Computed values

At the r²SCAN+rVV10 level, amorphous Si75Al25 oxynitride with 49% N (remark: a learned potential made the glass; this method failed its lab check; its conductivities tend to be low) shows a κ<sub>AF</sub> at 300 K of 1.19 W m-1 K-1 and a D<sub>th</sub> at 300 K of 0.583 mm²/s.
At the r²SCAN+rVV10 level, amorphous Hf65Zr35 oxynitride with 39% N (remark: a learned potential made the glass; this method failed its lab check; its conductivities tend to be low) shows a κ<sub>AF</sub> at 300 K of 0.845 W m-1 K-1 and a D<sub>th</sub> at 300 K of 0.347 mm²/s.
At the r²SCAN+rVV10 level, a-Sb<sub>21</sub>S<sub>79</sub> (remark: a learned potential made the glass; this method failed its lab check; its conductivities tend to be low) shows a κ<sub>AF</sub> at 300 K of 0.162 W m-1 K-1 and a D<sub>th</sub> at 300 K of 0.118 mm²/s.
According to r²SCAN+rVV10, a-Si<sub>6</sub>B<sub>77</sub>C<sub>12</sub>N<sub>5</sub> (at.%, 1.938 g/cm3) (remark: a learned potential made the glass; this method failed its lab check; its conductivities tend to be low) has a κ<sub>AF</sub> at 300 K of 1.13 W m-1 K-1 and a D<sub>th</sub> at 300 K of 0.536 mm²/s.
According to r²SCAN+rVV10, a-Ag<sub>25</sub>Se<sub>75</sub> (at.%) (remark: a learned potential made the glass; this method failed its lab check; its conductivities tend to be low) has a κ<sub>AF</sub> at 300 K of 0.192 W m-1 K-1 and a D<sub>th</sub> at 300 K of 0.120 mm²/s.
At the r²SCAN+rVV10 level, a-(Al<sub>2</sub>O<sub>3</sub>)<sub>0.61</sub>(Nb<sub>2</sub>O<sub>5</sub>)<sub>0.39</sub> (remark: a learned potential made the glass; this method failed its lab check; its conductivities tend to be low) shows a κ<sub>AF</sub> at 300 K of 1.04 W m-1 K-1 and a D<sub>th</sub> at 300 K of 0.446 mm²/s.
At the r²SCAN+rVV10 level, a-Ag<sub>13</sub>Ge<sub>16</sub>Te<sub>71</sub> (remark: a learned potential made the glass; this method failed its lab check; its conductivities tend to be low) shows a κ<sub>AF</sub> at 300 K of 0.152 W m-1 K-1 and a D<sub>th</sub> at 300 K of 0.119 mm²/s.
According to r²SCAN+rVV10, amorphous Hf31.1La2.7O66.2 (remark: a learned potential made the glass; this method failed its lab check; its conductivities tend to be low) has a κ<sub>AF</sub> at 300 K of 0.854 W m-1 K-1 and a D<sub>th</sub> at 300 K of 0.336 mm²/s.
At the r²SCAN+rVV10 level, a-Si<sub>0.95</sub>Mg<sub>0.05</sub>O<sub>1.517</sub>N<sub>0.289</sub> (remark: a learned potential made the glass; the cells have voids; this method failed its lab check; its conductivities tend to be low) shows a κ<sub>AF</sub> at 300 K of 0.957 W m-1 K-1 and a D<sub>th</sub> at 300 K of 0.545 mm²/s.
According to r²SCAN+rVV10, amorphous Si83Zn17 oxide (remark: a learned potential made the glass; the cells have voids; this method failed its lab check; its conductivities tend to be low) has a κ<sub>AF</sub> at 300 K of 0.815 W m-1 K-1 and a D<sub>th</sub> at 300 K of 0.471 mm²/s.
According to r²SCAN+rVV10, a-(In<sub>2</sub>O<sub>3</sub>)<sub>0.354</sub>(Ga<sub>2</sub>O<sub>3</sub>)<sub>0.185</sub>(ZnO)<sub>0.308</sub>(SnO<sub>2</sub>)<sub>0.154</sub> (remark: a learned potential made the glass; this method failed its lab check; its conductivities tend to be low) has a κ<sub>AF</sub> at 300 K of 0.776 W m-1 K-1 and a D<sub>th</sub> at 300 K of 0.307 mm²/s.
At the r²SCAN+rVV10 level, a-(HfO<sub>2</sub>)<sub>0.63</sub>(SiO<sub>2</sub>)<sub>0.37</sub> (remark: a learned potential made the glass; this method failed its lab check; its conductivities tend to be low) shows a κ<sub>AF</sub> at 300 K of 0.661 W m-1 K-1 and a D<sub>th</sub> at 300 K of 0.295 mm²/s.
At the r²SCAN+rVV10 level, a-(ZrO<sub>2</sub>)<sub>0.913</sub>(Y<sub>2</sub>O<sub>3</sub>)<sub>0.087</sub> (remark: a learned potential made the glass; this method failed its lab check; its conductivities tend to be low) shows a κ<sub>AF</sub> at 300 K of 1.04 W m-1 K-1 and a D<sub>th</sub> at 300 K of 0.412 mm²/s.
According to r²SCAN+rVV10, a-(HfO<sub>2</sub>)<sub>0.925</sub>(La<sub>2</sub>O<sub>3</sub>)<sub>0.075</sub> (remark: a learned potential made the glass; this method failed its lab check; its conductivities tend to be low) has a κ<sub>AF</sub> at 300 K of 0.833 W m-1 K-1 and a D<sub>th</sub> at 300 K of 0.336 mm²/s.
At the r²SCAN+rVV10 level, a-(SiO<sub>2</sub>)<sub>0.686</sub>(Al<sub>2</sub>O<sub>3</sub>)<sub>0.142</sub>(SrO)<sub>0.13</sub>(B<sub>2</sub>O<sub>3</sub>)<sub>0.041</sub> (remark: a learned potential made the glass; this method failed its lab check; its conductivities tend to be low) shows a κ<sub>AF</sub> at 300 K of 0.824 W m-1 K-1 and a D<sub>th</sub> at 300 K of 0.456 mm²/s.
According to r²SCAN+rVV10, a-(Al<sub>2</sub>O<sub>3</sub>)<sub>0.709</sub>(P<sub>2</sub>O<sub>5</sub>)<sub>0.109</sub>(SiO<sub>2</sub>)<sub>0.182</sub> (remark: a learned potential made the glass; this method failed its lab check; its conductivities tend to be low) has a κ<sub>AF</sub> at 300 K of 1.18 W m-1 K-1 and a D<sub>th</sub> at 300 K of 0.532 mm²/s.
At the r²SCAN+rVV10 level, a-(ZrO<sub>2</sub>)<sub>0.72</sub>(ZnO)<sub>0.28</sub> (remark: a learned potential made the glass; this method failed its lab check; its conductivities tend to be low) shows a κ<sub>AF</sub> at 300 K of 1.00 W m-1 K-1 and a D<sub>th</sub> at 300 K of 0.388 mm²/s.
At the r²SCAN+rVV10 level, amorphous Hf51Al36Zr13 oxide (remark: a learned potential made the glass; this method failed its lab check; its conductivities tend to be low) shows a κ<sub>AF</sub> at 300 K of 0.867 W m-1 K-1 and a D<sub>th</sub> at 300 K of 0.343 mm²/s.
According to r²SCAN+rVV10, a-Ge<sub>38</sub>Sb<sub>26</sub>Se<sub>36</sub> (remark: a learned potential made the glass; this method failed its lab check; its conductivities tend to be low) has a κ<sub>AF</sub> at 300 K of 0.182 W m-1 K-1 and a D<sub>th</sub> at 300 K of 0.129 mm²/s.
At the r²SCAN+rVV10 level, a-Si<sub>14</sub>As<sub>9</sub>Te<sub>71</sub>S<sub>6</sub> (remark: a learned potential made the glass; this method failed its lab check; its conductivities tend to be low) shows a κ<sub>AF</sub> at 300 K of 0.116 W m-1 K-1 and a D<sub>th</sub> at 300 K of 0.102 mm²/s.
At the r²SCAN+rVV10 level, a-(ZnO)<sub>0.622</sub>(SnO<sub>2</sub>)<sub>0.267</sub>(Ga<sub>2</sub>O<sub>3</sub>)<sub>0.111</sub> (remark: a learned potential made the glass; this method failed its lab check; its conductivities tend to be low) shows a κ<sub>AF</sub> at 300 K of 0.799 W m-1 K-1 and a D<sub>th</sub> at 300 K of 0.305 mm²/s.
At the r²SCAN+rVV10 level, a-Si<sub>69</sub>N<sub>16</sub>H<sub>15</sub> (at.%, 2.211 g/cm3) (remark: a learned potential made the glass; this method failed its lab check; its conductivities tend to be low) shows a κ<sub>AF</sub> at 300 K of 0.640 W m-1 K-1 and a D<sub>th</sub> at 300 K of 0.373 mm²/s.
According to r²SCAN+rVV10, a-Ga<sub>30</sub>S<sub>70</sub> (at.%) (remark: a learned potential made the glass; this method failed its lab check; its conductivities tend to be low) has a κ<sub>AF</sub> at 300 K of 0.228 W m-1 K-1 and a D<sub>th</sub> at 300 K of 0.153 mm²/s.
According to r²SCAN+rVV10, a-Ge<sub>44</sub>As<sub>26</sub>Te<sub>10</sub>Se<sub>20</sub> (remark: a learned potential made the glass; this method failed its lab check; its conductivities tend to be low) has a κ<sub>AF</sub> at 300 K of 0.197 W m-1 K-1 and a D<sub>th</sub> at 300 K of 0.133 mm²/s.